First-principles data

TaY₂Te₅ (P312, no. 149) by r2SCAN+rVV10 → volume per atom 33 Å³ per atom
Cu₄MgCe (F4̄3m, no. 216) by r²SCAN → volume per atom 16 Å³ per atom